Simulation summary

At the ωB97M-V//ωB97X-D3(BJ) level, the gas-phase reaction CoCp(CO)2 + Si(NH2)4 → Co(NHSi(NH2)3)(CO)2 + CpH (second reactant: a molecular model of an amino group; surface modeled: silicon nitride) (remark: another of the model's groups binds in the highest saddle, which may lie too low) shows an Eckart tunnelling correction κ (triplet path, highest transition state, 100 °C) of 1.9, an Eckart tunnelling correction κ (triplet path, highest transition state, 200 °C) of 1.5, an Eckart tunnelling correction κ (triplet path, highest transition state, 300 °C) of 1.3 and an Eckart tunnelling correction κ (triplet path, highest transition state, 400 °C) of 1.2.

At the ωB97M-V//ωB97X-D3(BJ) level, the gas-phase protolysis Ni(tmeda)Cl2 + HI → Ni(tmeda)ClI + HCl (tmeda: tetramethylethylenediamine) shows an Eckart-barrier tunneling enhancement factor at the highest saddle point at 100 °C of 1, an Eckart-barrier tunneling enhancement factor at the highest saddle point at 200 °C of 1, an Eckart-barrier tunneling enhancement factor at the highest saddle point at 300 °C of 1 and an Eckart-barrier tunneling enhancement factor at the highest saddle point at 400 °C of 1.

At the ωB97M-V//ωB97X-D3(BJ) level, the gas-phase oxidative addition Mo(CH2CHCH2)Cp(CO) + CH3CH2I → Mo(CH2CHCH2)(C2H5)CpI(CO) shows an Eckart-barrier tunneling enhancement factor at the highest saddle point at 100 °C of 1.2, an Eckart-barrier tunneling enhancement factor at the highest saddle point at 200 °C of 1.1, an Eckart-barrier tunneling enhancement factor at the highest saddle point at 300 °C of 1.1 and an Eckart-barrier tunneling enhancement factor at the highest saddle point at 400 °C of 1.

At the ωB97M-V//ωB97X-D3(BJ) level, the gas-phase silylation Ti(N(CH3)2)4 + Si2H6 → Ti(N(CH3)2)3(SiH3) + SiH3N(CH3)2 shows an Eckart-barrier tunneling enhancement factor at the highest saddle point at 100 °C of 1, an Eckart-barrier tunneling enhancement factor at the highest saddle point at 200 °C of 1, an Eckart-barrier tunneling enhancement factor at the highest saddle point at 300 °C of 1 and an Eckart-barrier tunneling enhancement factor at the highest saddle point at 400 °C of 1.

According to ωB97M-V//ωB97X-D3(BJ), the gas-phase reaction Hf(CH3)2Cp2 + Si(OH)2(OSiH3)2 → Hf(OSi(OH)(OSiH3)2)(CH3)2Cp + CpH (second reactant: a molecular model of a geminal silanol; surface modeled: silica) has an Eckart-barrier tunneling enhancement factor at the highest saddle point at 100 °C of 3, an Eckart-barrier tunneling enhancement factor at the highest saddle point at 200 °C of 1.9, an Eckart-barrier tunneling enhancement factor at the highest saddle point at 300 °C of 1.6 and an Eckart-barrier tunneling enhancement factor at the highest saddle point at 400 °C of 1.4.

At the ωB97M-V//ωB97X-D3(BJ) level, the gas-phase reaction HfF4 + HI → HfF3I + HF shows an Eckart-barrier tunneling enhancement factor at the highest saddle point at 100 °C of 1, an Eckart-barrier tunneling enhancement factor at the highest saddle point at 200 °C of 1, an Eckart-barrier tunneling enhancement factor at the highest saddle point at 300 °C of 1 and an Eckart-barrier tunneling enhancement factor at the highest saddle point at 400 °C of 1.

At the ωB97M-V//ωB97X-D3(BJ) level, the gas-phase reaction SiH2Cl2 + (CH3)2NNH2 → SiHCl2NHN(CH3)2 + H2 shows an Eckart-barrier tunneling enhancement factor at the highest saddle point at 100 °C of 7.5, an Eckart-barrier tunneling enhancement factor at the highest saddle point at 200 °C of 2.9, an Eckart-barrier tunneling enhancement factor at the highest saddle point at 300 °C of 2 and an Eckart-barrier tunneling enhancement factor at the highest saddle point at 400 °C of 1.6.

At the ωB97M-V//ωB97X-D3(BJ) level, the gas-phase reaction between SiF4 and CH3 yielding SiF3 and CH3F by abstraction shows an Eckart-barrier tunneling enhancement factor at the highest saddle point at 100 °C of 1.9, an Eckart-barrier tunneling enhancement factor at the highest saddle point at 200 °C of 1.5, an Eckart-barrier tunneling enhancement factor at the highest saddle point at 300 °C of 1.3 and an Eckart-barrier tunneling enhancement factor at the highest saddle point at 400 °C of 1.2.

At the ωB97M-V//ωB97X-D3(BJ) level, the gas-phase silylation SiCl(CH3)3 + Si2H6 → CH3SiCl(CH3)SiH3 + SiH3CH3 shows an Eckart-barrier tunneling enhancement factor at the highest saddle point at 100 °C of 1.1, an Eckart-barrier tunneling enhancement factor at the highest saddle point at 200 °C of 1, an Eckart-barrier tunneling enhancement factor at the highest saddle point at 300 °C of 1 and an Eckart-barrier tunneling enhancement factor at the highest saddle point at 400 °C of 1.

At the ωB97M-V//ωB97X-D3(BJ) level, the gas-phase reaction CH3CH2OH + Si(NH2)(OSiH3)3 → NH3 + Si(OSiH3)3(OCH2CH3) (second reactant: a molecular model of an amino group on oxide; surface modeled: silicon oxynitride) shows an Eckart-barrier tunneling enhancement factor at the highest saddle point at 100 °C of 2.7, an Eckart-barrier tunneling enhancement factor at the highest saddle point at 200 °C of 1.8, an Eckart-barrier tunneling enhancement factor at the highest saddle point at 300 °C of 1.5 and an Eckart-barrier tunneling enhancement factor at the highest saddle point at 400 °C of 1.3.

At the ωB97M-V//ωB97X-D3(BJ) level, the MoCl3 + HCl abstraction channel of the gas-phase H + MoCl4 reaction shows an Eckart-barrier tunneling enhancement factor at the highest saddle point at 100 °C of 1, an Eckart-barrier tunneling enhancement factor at the highest saddle point at 200 °C of 1, an Eckart-barrier tunneling enhancement factor at the highest saddle point at 300 °C of 1 and an Eckart-barrier tunneling enhancement factor at the highest saddle point at 400 °C of 1.

According to ωB97M-V//ωB97X-D3(BJ), the gas-phase reaction Ru(C2H5)Cp(CO) + SiH(OSiH3)3 → RuH(Si(OSiH3)3)(C2H5)Cp(CO) (second reactant: a molecular model of a hydride; surface modeled: silica) has an Eckart-barrier tunneling enhancement factor at the highest saddle point at 100 °C of 1, an Eckart-barrier tunneling enhancement factor at the highest saddle point at 200 °C of 1, an Eckart-barrier tunneling enhancement factor at the highest saddle point at 300 °C of 1 and an Eckart-barrier tunneling enhancement factor at the highest saddle point at 400 °C of 1.

At the ωB97M-V//ωB97X-D3(BJ) level, the gas-phase silylation B(CH3)3 + Si2H6 → CH3B(CH3)SiH3 + SiH3CH3 shows an Eckart-barrier tunneling enhancement factor at the highest saddle point at 100 °C of 1.1, an Eckart-barrier tunneling enhancement factor at the highest saddle point at 200 °C of 1, an Eckart-barrier tunneling enhancement factor at the highest saddle point at 300 °C of 1 and an Eckart-barrier tunneling enhancement factor at the highest saddle point at 400 °C of 1.

At the ωB97M-V//ωB97X-D3(BJ) level, the gas-phase reaction Si(CH3)3(N(CH3)2) + HOSiH2OSiH2OH → Si(CH3)3(OSiH2OSiH2OH) + HN(CH3)2 (second reactant: a molecular model of a pair of neighbouring silanols; surface modeled: silica) shows an Eckart-barrier tunneling enhancement factor at the highest saddle point at 100 °C of 1, an Eckart-barrier tunneling enhancement factor at the highest saddle point at 200 °C of 1, an Eckart-barrier tunneling enhancement factor at the highest saddle point at 300 °C of 1 and an Eckart-barrier tunneling enhancement factor at the highest saddle point at 400 °C of 1.

According to ωB97M-V//ωB97X-D3(BJ), the gas-phase reaction between AlF3 and SiH3 yielding AlF2 and SiH3F by abstraction has an Eckart-barrier tunneling enhancement factor at the highest saddle point at 100 °C of 1, an Eckart-barrier tunneling enhancement factor at the highest saddle point at 200 °C of 1, an Eckart-barrier tunneling enhancement factor at the highest saddle point at 300 °C of 1 and an Eckart-barrier tunneling enhancement factor at the highest saddle point at 400 °C of 1.

At the ωB97M-V//ωB97X-D3(BJ) level, the gas-phase protolysis Cu(acac)2 + HI → Cu(acac)I + Hacac (Hacac: acetylacetone (enol), acac: acetylacetonate) shows an Eckart-barrier tunneling enhancement factor at the highest saddle point at 100 °C of 1, an Eckart-barrier tunneling enhancement factor at the highest saddle point at 200 °C of 1, an Eckart-barrier tunneling enhancement factor at the highest saddle point at 300 °C of 1 and an Eckart-barrier tunneling enhancement factor at the highest saddle point at 400 °C of 1.

According to ωB97M-V//ωB97X-D3(BJ), the gas-phase silylation WH2Cp2 + SiH2Cl2 → WH(SiHCl2)Cp2 + H2 has an Eckart-barrier tunneling enhancement factor at the highest saddle point at 100 °C of 3.1, an Eckart-barrier tunneling enhancement factor at the highest saddle point at 200 °C of 1.9, an Eckart-barrier tunneling enhancement factor at the highest saddle point at 300 °C of 1.5 and an Eckart-barrier tunneling enhancement factor at the highest saddle point at 400 °C of 1.4.

At the ωB97M-V//ωB97X-D3(BJ) level, the gas-phase reaction HF + Si(NH2)3 → H + SiF(NH2)3 (second reactant: a molecular model of a K centre, which is a threefold Si with an unpaired electron; surface modeled: silicon nitride) shows an Eckart-barrier tunneling enhancement factor at the highest saddle point at 100 °C of 1.1, an Eckart-barrier tunneling enhancement factor at the highest saddle point at 200 °C of 1.1, an Eckart-barrier tunneling enhancement factor at the highest saddle point at 300 °C of 1.1 and an Eckart-barrier tunneling enhancement factor at the highest saddle point at 400 °C of 1.

At the ωB97M-V//ωB97X-D3(BJ) level, the gas-phase protolysis SiH2I2 + HCl → SiHClI2 + H2 shows an Eckart-barrier tunneling enhancement factor at the highest saddle point at 100 °C of 1.8, an Eckart-barrier tunneling enhancement factor at the highest saddle point at 200 °C of 1.4, an Eckart-barrier tunneling enhancement factor at the highest saddle point at 300 °C of 1.3 and an Eckart-barrier tunneling enhancement factor at the highest saddle point at 400 °C of 1.2.

According to ωB97M-V//ωB97X-D3(BJ), the gas-phase abstraction InF3 + CH3 → InF2 + CH3F has an Eckart-barrier tunneling enhancement factor at the highest saddle point at 100 °C of 1.5, an Eckart-barrier tunneling enhancement factor at the highest saddle point at 200 °C of 1.3, an Eckart-barrier tunneling enhancement factor at the highest saddle point at 300 °C of 1.2 and an Eckart-barrier tunneling enhancement factor at the highest saddle point at 400 °C of 1.1.

At the ωB97M-V//ωB97X-D3(BJ) level, the gas-phase abstraction Ru(EtCp)(dmpd) + CH3 → Ru(cyclo[C(CH2CH2)CHCHCHCH])(dmpd) + CH4 (dmpd: 2,4-dimethylpentadienyl) shows an Eckart-barrier tunneling enhancement factor at the highest saddle point at 100 °C of 7.7, an Eckart-barrier tunneling enhancement factor at the highest saddle point at 200 °C of 3.7, an Eckart-barrier tunneling enhancement factor at the highest saddle point at 300 °C of 2.5 and an Eckart-barrier tunneling enhancement factor at the highest saddle point at 400 °C of 2.

According to ωB97M-V//ωB97X-D3(BJ), the gas-phase reaction HfI4 + HOSiH2OSiH2OH → Hf(OSiH2OSiH2OH)I3 + HI (second reactant: a molecular model of a pair of neighbouring silanols; surface modeled: silica) (remark: another of the model's groups binds in the highest saddle, which may lie too low) has an Eckart-barrier tunneling enhancement factor at the highest saddle point at 100 °C of 1, an Eckart-barrier tunneling enhancement factor at the highest saddle point at 200 °C of 1, an Eckart-barrier tunneling enhancement factor at the highest saddle point at 300 °C of 1 and an Eckart-barrier tunneling enhancement factor at the highest saddle point at 400 °C of 1.

At the ωB97M-V//ωB97X-D3(BJ) level, the gas-phase reaction WF6 + cyclo[OSiH2OSiH2OSiH2OSiH2] → W(OSiH2OSiH2OSiH2OSiH2F)F5 (second reactant: a molecular model of a siloxane ring of four Si; surface modeled: silica) shows an Eckart-barrier tunneling enhancement factor at the highest saddle point at 100 °C of 1, an Eckart-barrier tunneling enhancement factor at the highest saddle point at 200 °C of 1, an Eckart-barrier tunneling enhancement factor at the highest saddle point at 300 °C of 1 and an Eckart-barrier tunneling enhancement factor at the highest saddle point at 400 °C of 1.

According to ωB97M-V//ωB97X-D3(BJ), the gas-phase abstraction MoH2Cp2 + OH → MoHCp2 + H2O has an Eckart-barrier tunneling enhancement factor at the highest saddle point at 100 °C of 1, an Eckart-barrier tunneling enhancement factor at the highest saddle point at 200 °C of 1, an Eckart-barrier tunneling enhancement factor at the highest saddle point at 300 °C of 1 and an Eckart-barrier tunneling enhancement factor at the highest saddle point at 400 °C of 1.